| Formula | Symmetry | Case | experiment | Method | Remark | Result |
|---|---|---|---|---|---|---|
| 3R-MoSe2 | - | two-dimensional (2D) nanosheet, 4L | - | rVV10 | - | electron effective mass 0.73 m_e |
| C1 Si7 (010) | Cm | 5.4 Å thick layer | - | DFT (PBEsol) | - | DOS near EF (about ±0.2 eV) 0.214 states/eV per atom |
| Ca3 Mg1 O4 | Pm-3m | - | - | rigid-ion Morse (force field) | doubtful: the cell and its end members may not have kept one structure | mixing enthalpy with respect to Fm-3m CaO and Fm-3m MgO 96.83 meV/atom |
| Hg2 Te3 Zn1 | Imm2 | - | - | PBE+D3 | - | enthalpy of formation -0.21 eV/atom |
| Al2 Mg3 O6 | R3m | neutral point defect V(Mg) (site 2 of 3), cell size N_atoms = 44 | - | RPBE | - | theoretical width of the largest electronic gap close to EF 3.116 eV; theoretical HOMO-LUMO gap 0.328 eV |
| Ce1 O1 P1 Ru1 | P4/nmm | point defect N(O), doped with 25% nitrogen | - | hybrid DFT (HSE06) | - | maximum site-projected spin moment 0.713 μ_B |
| In1 N3 Sc2 | C2/m | - | - | DFT (PBEsol) | - | a-axis lattice constant 10.16 angstrom; b 4.526 angstrom; lattice parameter c 6.414 angstrom; density ρ 5.873 g/cm³; average distance from each atom to its closest neighbor 2.232 angstrom; lattice angle β of the conventional cell 108.9 deg |
| chlorargyrite (AgCl) | - | (001) surface plane, 8.2 Å thick layer | bulk AgCl (Fm-3m): smallest direct gap = 5.15 eV (single crystal, direct transition at zone centre) | HSE06@PBE | - | theoretical direct band gap 4.088 eV |
| GaAl4As5 | R3m | (11-20) surface, 8.1 Å film | - | DFT (LDA) | - | theoretical energy band gap 1.13 eV |
| rucklidgeite (PbBi2Te4) | R-3m | two-dimensional (2D) nanosheet, 1L | - | rev-vdW-DF2 | - | average distance from each atom to its closest neighbor 3.142 angstrom; thickness excluding van der Waals radii 11.41 angstrom; a-axis lattice constant 4.438 angstrom |
| In1 Nb2 O8 Sc1 | P2 | neutral point defect V(O) (next to 1 In, 1 Nb and 1 Sc), 24-atom supercell, referenced to the pure elements | - | DFT (PBEsol) | - | energy of formation 5.20 eV |
| TiZrSi2O8 | I-4 | - | - | DFT (PBE) | - | average volume per atom 9.6 Å3/atom |
| Ag1 Ru3 | P4/mmm | - | - | DFT (PBEsol) | - | DOS near EF (about ±0.2 eV) 1.283 states/eV per atom; Voigt–Reuss–Hill shear modulus 116.4 GPa; Young's modulus (Voigt–Reuss–Hill average) 302.1 GPa; C11 454.8 GPa; C12 130.6 GPa; C13 191.0 GPa |
| Co1 Mn2 Ni1 (110) | P4/mmm | 8.1 Å thick layer | - | DFT (PBEsol) | - | DOS near EF (about ±0.2 eV) 1.123 states/eV per atom; spin polarization around the Fermi energy 34.79 %; maximum site-projected spin moment 3.281 μ_B |
| N2 Ti1 Zr1 (110) | P4/mmm | 4.5 Å thick layer | - | DFT (PBEsol) | - | DOS near EF (about ±0.2 eV) 0.564 states/eV per atom |
| PtCoO2 | R-3m | - | - | DFT (r2SCAN) | - | average volume per atom 10.3 Å3/atom |
| B1 O4 Sb1 (110) | I41/amd | 8.9 Å thick layer | - | DFT (r2SCAN) | - | E_vac − E_CBM 6.32 eV |
| C1 Ta1 | - | (110) slab, approx. thickness 8 Å, W instead of the outermost Ta | - | PW91 | - | DOS near EF (about ±0.2 eV) 0.569 states/eV per atom |
| Pd2 Pt1 | P-3m1 | neutral point defect V(Pt), cell size N_atoms = 24 | - | PBE+D3(BJ)-ATM | doubtful | DOS near EF (about ±0.4 eV) 1.504 states/eV per atom |
| La1 Ni1 Zn1 (10-10) | P-62m | 12.6 Å thick layer | - | PET-OMat-S (machine-learned potential) | - | surface energy γ 1.02 J m-2 |
| F4 Mg1 Zn1 | Cmmm | - | - | GLLB-SC | doubtful | hole eff. mass (directional harmonic avg.) 1.539 m_e |
| S2 W1 | P63/mmc | two-dimensional (2D) nanosheet, 1L | - | DFT (LDA) | doubtful: it includes the strain energy of another functional's geometry | enthalpy of formation -1.00 eV/atom |
| monoclinic HfO2 | P21/c | (001) surface, 10.5 Å film | - | PW91 | - | ionization potential (IP) 7.07 eV |
| PbZnO2 | P4mm | sheet, 1 layer | - | DFT (PBE) | doubtful | ionization potential (IP) 4.09 eV |
| Co1 Cu1 | P-6m2 | - | - | DFT (LDA) | - | magnetic moment 0.73 μ_B/atom |
| Ag1 Au1 Pb8 | C222 | - | - | SevenNet-l3i5 (machine-learned potential) | - | enthalpy of formation -0.01 eV/atom |
| Ba1 Ga2 Zn2 (100) | P4/nmm | 6.8 Å thick layer | - | DFT (PBE) | - | theoretical energy band gap 0.00 eV |
| Ag1 Cu5 Sn2 | Pmm2 | neutral point defect V(Sn) (site 1 of 2), 32-atom supercell, referenced to the pure elements | - | DFT (r2SCAN) | - | energy of formation 1.43 eV |
| C1 N2 Ti3 | P-3m1 | - | - | TPSS | - | DOS near EF (about ±0.4 eV) 0.359 states/eV per atom |
| Al1 In2 N12 Sc9 | C2/m | - | - | DFT (PBE) | doubtful: it includes the strain energy of another functional's geometry | mixing enthalpy with respect to R-3m Sc3InN4 and R-3m Sc3AlN4 12.30 meV/atom |
| marcasite-type RuAs2 | Pnnm | neutral point defect N(i), 24-atom supercell, Ru-rich conditions | - | DFT (r2SCAN) | - | energy of formation 3.15 eV |
| Sn2CGe | R3m | - | - | PET-OMat-S (machine-learned potential) | - | lowest zone-centre optic mode frequency (negative when imaginary) 66.43 cm⁻¹ |